[r²SCAN+rVV10] haydeeite (Cu3Mg(OH)6Cl2), temperature: 300 K: median group velocity vg of the heat carriers in the direction of maximum thermal conductivity = 2.5 km/s, median relaxation time τ of the heat carriers in the direction of maximum thermal conductivity = 8.3 ps
[r²SCAN+rVV10] BaLaAgS3 in Pnma, at 300 K: median group velocity vg of the heat carriers in the direction of maximum thermal conductivity = 1.5 km/s, median relaxation time τ of the heat carriers in the direction of maximum thermal conductivity = 9.0 ps
[r²SCAN+U] Rb2CrF5 in Pnma, temperature: 300 K: median speed of heat-carrying phonons along the lowest-κ direction = 1.6 km/s, median lifetime of heat-carrying phonons along the direction of lowest thermal conductivity = 4.7 ps
[r²SCAN+rVV10] tantalum trisulphide in C2/m, temperature: 300 K: median group velocity vg of the heat carriers in the direction of maximum thermal conductivity = 2.3 km/s, median relaxation time τ of the heat carriers in the direction of maximum thermal conductivity = 16 ps
[r²SCAN+rVV10] WMoSe4 in P-6m2, at 600 K: median speed of heat-carrying phonons along the lowest-κ direction = 1.4 km/s, median lifetime of heat-carrying phonons along the direction of lowest thermal conductivity = 51 ps
[r²SCAN+rVV10] praseodymium oxide iodide in P4/nmm, temperature: 600 K: median group velocity vg of the heat carriers in the direction of maximum thermal conductivity = 1.8 km/s, median relaxation time τ of the heat carriers in the direction of maximum thermal conductivity = 5.9 ps
[r²SCAN+U+rVV10] Ti3SeCl7 in P3, temperature: 300 K: median speed of heat-carrying phonons along the lowest-κ direction = 1.4 km/s, median lifetime of heat-carrying phonons along the direction of lowest thermal conductivity = 15 ps
[r²SCAN+rVV10] YSbSe3 in P21/m, temperature: 300 K: median speed of heat-carrying phonons along the lowest-κ direction = 1.1 km/s, median lifetime of heat-carrying phonons along the direction of lowest thermal conductivity = 74 ps
[r²SCAN] Ba3Hf2O5S2 in I4/mmm, temperature: 600 K: median speed of heat-carrying phonons along the lowest-κ direction = 2.3 km/s, median lifetime of heat-carrying phonons along the direction of lowest thermal conductivity = 20 ps
[r²SCAN] AgIn(SeO4)2 in C2/m, at 300 K: median speed of heat-carrying phonons along the lowest-κ direction = 0.91 km/s, median lifetime of heat-carrying phonons along the direction of lowest thermal conductivity = 1.7 ps
[r²SCAN] SrAlGeF in P4/nmm, temperature: 600 K: median group velocity vg of the heat carriers in the direction of maximum thermal conductivity = 1.8 km/s, median relaxation time τ of the heat carriers in the direction of maximum thermal conductivity = 2.8 ps
[r²SCAN] aluminium antimonate in Cmmm, temperature: 300 K: median speed of heat-carrying phonons along the lowest-κ direction = 3.2 km/s, median lifetime of heat-carrying phonons along the direction of lowest thermal conductivity = 18 ps
[r²SCAN+rVV10] RbGdTe4 in P4/nbm, temperature: 300 K: median speed of heat-carrying phonons along the lowest-κ direction = 0.90 km/s, median lifetime of heat-carrying phonons along the direction of lowest thermal conductivity = 14 ps
[r²SCAN] KPtIO6 in P312, temperature: 600 K: median group velocity vg of the heat carriers in the direction of maximum thermal conductivity = 2.4 km/s, median relaxation time τ of the heat carriers in the direction of maximum thermal conductivity = 5.7 ps
[r²SCAN] La2Zr2O5S2 in I4/mmm, temperature: 600 K: median group velocity vg of the heat carriers in the direction of maximum thermal conductivity = 2.5 km/s, median relaxation time τ of the heat carriers in the direction of maximum thermal conductivity = 6.2 ps
[r²SCAN] KAl(CO3)2 in R-3, temperature: 600 K: median group velocity vg of the heat carriers in the direction of maximum thermal conductivity = 2.8 km/s, median relaxation time τ of the heat carriers in the direction of maximum thermal conductivity = 1.7 ps
[r²SCAN] CuVO3F in P-1, at 600 K: median speed of heat-carrying phonons along the lowest-κ direction = 1.7 km/s, median lifetime of heat-carrying phonons along the direction of lowest thermal conductivity = 1.7 ps
[r²SCAN] Nd3AgSiS7 in P63, temperature: 300 K: median speed of heat-carrying phonons along the lowest-κ direction = 1.6 km/s, median lifetime of heat-carrying phonons along the direction of lowest thermal conductivity = 16 ps
[r²SCAN] K3Cu2O4 in Cmcm, at 600 K: median speed of heat-carrying phonons along the lowest-κ direction = 2.1 km/s, median lifetime of heat-carrying phonons along the direction of lowest thermal conductivity = 2.1 ps
[r²SCAN+rVV10] Ba2CaGa2As4 in C2/m, temperature: 600 K: median speed of heat-carrying phonons along the lowest-κ direction = 1.4 km/s, median lifetime of heat-carrying phonons along the direction of lowest thermal conductivity = 6.5 ps
[r²SCAN] BiCuS in P1, at 300 K: median group velocity vg of the heat carriers in the direction of maximum thermal conductivity = 1.2 km/s, median relaxation time τ of the heat carriers in the direction of maximum thermal conductivity = 3.1 ps
[r²SCAN+rVV10] indium(II) sulfide in P63/mmc, temperature: 300 K: median group velocity vg of the heat carriers in the direction of maximum thermal conductivity = 1.5 km/s, median relaxation time τ of the heat carriers in the direction of maximum thermal conductivity = 39 ps
[r²SCAN] B19 MoIr, temperature: 300 K: median group velocity vg of the heat carriers in the direction of maximum thermal conductivity = 1.7 km/s, median relaxation time τ of the heat carriers in the direction of maximum thermal conductivity = 21 ps
[r²SCAN+rVV10] ytterbium oxide bromide in P4/nmm, temperature: 300 K: median group velocity vg of the heat carriers in the direction of maximum thermal conductivity = 1.8 km/s, median relaxation time τ of the heat carriers in the direction of maximum thermal conductivity = 5.9 ps